Computed values

When ThCr2Si2-type LaCo2P2 in I4/mmm is calculated with PBE, the magnetic moment per atom is 0.16 μB/atom. Measurements on it find a saturation moment per atom of 0.156 μB (tetragonal, magnetic measurement).

We ran PBE on PtCrNa4F12 in R-3m and found that its magnetic moment per atom is 0.11 μB/atom.

We ran rev-vdW-DF2 on Mn2Ge2Se3Te in Pm (uniaxial strain ε = -0.8% along [100]) and found that its magnetic moment per atom is 1.19 μB/atom.

When WVSeTe3 in P3m1 is calculated with rev-vdW-DF2, the magnetic moment per atom is 0.13 μB/atom.

When Co3Rh in P-6m2 (uniaxial strain ε = +3.6% along [0001]) is calculated with PBEsol, the magnetic moment per atom is 0.00 μB/atom.

We ran LDA+U on Fe2Se3O9 in P6_3/m (remark: not the ground state) and found that its magnetic moment per atom is 0.71 μB/atom.

When mawbyite (H2PbFe2As2O10) ((100) biaxial strain, ε = -3%) is calculated with PBE, the magnetic moment per atom is 0.53 μB/atom.

When PtRuMn2As2 in Pmn2_1 (lattice parameters set to Mn2RuPtP2 values) is calculated with optB88-vdW, the magnetic moment per atom is 0.99 μB/atom.

We ran r²SCAN on V2SnO5 in Cmc21 and found that its magnetic moment per atom is 0.00 μB/atom.

We ran PBE on MnO2 in P42nm (+2% biaxial strain in the (001) plane) and found that its magnetic moment per atom is 0.00 μB/atom.

When NiRbF3 in Pm-3m is calculated with LDA, the magnetic moment per atom is 0.00 μB/atom. In experiments on NiRbF3 (6H, P63/mmc), the saturation moment per atom is 0.152 μB.

When Sn3Co2Fe in Cmmm (uniaxial strain ε = -1% along [100]) is calculated with PBEsol, the magnetic moment per atom is 0.26 μB/atom.